{"compound": "SrZrO2Se", "space_group": "P4/mmm", "system": "on the lattice of SrZrO2S", "method": "DFT-PBEsol", "nearest-neighbor distance averaged over all atoms [Å]": 2.337, "avg. NN distance at the Se site (2 neighbors) [Å]": 2.559}
{"compound": "GaNbC2", "space_group": "P63mc", "system": "on the lattice of GaVC2", "method": "DFT-PBEsol", "nearest-neighbor distance averaged over all atoms [Å]": 1.966, "avg. NN distance at the Nb site (4 neighbors) [Å]": 1.983}
{"compound": "WSTe", "system": "two-dimensional structure", "method": "DFT-PBE", "nearest-neighbor distance averaged over all atoms [Å]": 2.538, "vertical height h between the lowest and highest atoms [Å]": 3.394, "a-axis lattice constant [Å]": 3.366, "avg. NN distance at the W site (6 neighbors) [Å]": 2.585}
{"compound": "ZrTi2VSi4", "space_group": "Pmmm", "system": "+3% shear strain between [100] and [010]", "method": "DFT-PBEsol", "nearest-neighbor distance averaged over all atoms [Å]": 2.570, "d_min(Ti–first shell) [Å]": 2.525, "longest Ti bond length in the first coordination shell [Å]": 2.942}
{"compound": "MnFe7", "space_group": "Cmmm", "system": "+1% biaxial strain in the (010) plane, other dimensions held", "method": "DFT-PBEsol", "nearest-neighbor distance averaged over all atoms [Å]": 2.414, "d_min(Mn–first shell) [Å]": 2.414, "longest Mn bond length in the first coordination shell [Å]": 2.428}
{"compound": "ordered Ba0.5Sr0.5O", "space_group": "R-3m", "system": "-4.5% biaxial strain in the (0001) plane, other dimensions held", "method": "DFT-PBE", "nearest-neighbor distance averaged over all atoms [Å]": 2.594, "d_min(Ba–first shell) [Å]": 2.693, "longest Ba bond length in the first coordination shell [Å]": 2.693}
{"compound": "TiNb4Ru5", "space_group": "P4/mmm", "system": "+3.6% shear strain between [001] and [100]", "method": "DFT-r2SCAN", "nearest-neighbor distance averaged over all atoms [Å]": 2.674, "d_min(Ti–first shell) [Å]": 2.626, "longest Ti bond length in the first coordination shell [Å]": 2.664}
{"compound": "InSb3Se3Te3", "space_group": "Cm", "system": "on the lattice of BiSb3Se3Te3", "method": "PBE+D3(BJ)", "nearest-neighbor distance averaged over all atoms [Å]": 2.875, "avg. NN distance at the In site (6 neighbors) [Å]": 2.938}
{"compound": "Zn2STe", "space_group": "P3m1", "system": "-2.25% biaxial strain in the (11-20) plane, other dimensions held", "method": "DFT-PBEsol", "nearest-neighbor distance averaged over all atoms [Å]": 2.364, "d_min(Zn–first shell) [Å]": 2.279, "longest Zn bond length in the first coordination shell [Å]": 2.583}
{"compound": "Bi2Sb4Se2Te7", "space_group": "C2/m", "system": "+2.4% uniaxial strain along [010], other dimensions held", "method": "PBE+D3(BJ)", "nearest-neighbor distance averaged over all atoms [Å]": 3.012, "d_min(Sb–first shell) [Å]": 2.969, "longest Sb bond length in the first coordination shell [Å]": 3.107}
{"compound": "GaAl2N3", "space_group": "P3m1", "system": "-3% biaxial strain in the (0001) plane, other dimensions held", "method": "DFT-PBE", "nearest-neighbor distance averaged over all atoms [Å]": 1.880, "d_min(Ga–first shell) [Å]": 1.901, "longest Ga bond length in the first coordination shell [Å]": 1.956}
{"compound": "ordered In0.25Sc0.75N", "space_group": "P-6m2", "system": "+2.25% shear strain between [11-20] and [0001]", "method": "DFT-PBE", "nearest-neighbor distance averaged over all atoms [Å]": 2.161, "d_min(N–first shell) [Å]": 2.161, "longest N bond length in the first coordination shell [Å]": 2.407}
{"compound": "LaCr2BO6", "space_group": "R32", "system": "+0.75% shear strain between [1-100] and [0001]", "method": "DFT-PBE", "nearest-neighbor distance averaged over all atoms [Å]": 1.746, "d_min(B–first shell) [Å]": 1.445, "longest B bond length in the first coordination shell [Å]": 1.447}
{"compound": "Hf2N2FBr", "system": "two-dimensional structure", "method": "DFT-PBE", "nearest-neighbor distance averaged over all atoms [Å]": 2.297, "vertical height h between the lowest and highest atoms [Å]": 5.850, "a-axis lattice constant [Å]": 3.591, "avg. NN distance at the F site (6 neighbors) [Å]": 2.544}
{"compound": "Cs4SnS4", "space_group": "P-43m", "system": "+1.5% uniaxial strain along [110], other dimensions held", "method": "DFT-PBE", "nearest-neighbor distance averaged over all atoms [Å]": 2.933, "d_min(S–first shell) [Å]": 2.439, "longest S bond length in the first coordination shell [Å]": 2.440}
{"compound": "ordered W0.5Mo0.5O3", "space_group": "Amm2", "system": "+1.2% shear strain between [100] and [010]", "method": "DFT-PBEsol", "remark": "doubtful", "nearest-neighbor distance averaged over all atoms [Å]": 1.796, "d_min(W–first shell) [Å]": 1.793, "longest W bond length in the first coordination shell [Å]": 2.101}